Calculated properties

formula, space group, system, functional, result
TaNb₂Mo₂Rh, I4mm, at 8 GPa, PET-OMAD-S (machine-learned potential), lowest Γ-point phonon frequency excluding acoustic modes (imaginary reported as negative) 77.48 cm^-1
Mg4RhAg, P4/mmm, at 3 GPa, DFT-PBEsol, average volume per atom 17.0 Å3/atom